L11 CoPt (AFM, alternating (10-11) planes) was studied in DFT (PBE), where its DOS near E_F (about ±0.4 eV) equals 1.616 states/eV per atom and its maximum atom-resolved spin moment equals 1.599 μB. In the lab, CoPt (CuAuI type, P4/mmm) shows an ordered moment of 1.6 μB (for Co, ordered).
Within SCAN, hexagonal HfSi2 [P6/mmm, no. 191] is found to have a DOS near E_F (about ±0.2 eV) of 0.493 states/eV per atom and a ⟨v_F⟩ of 7.961 10⁵ m/s.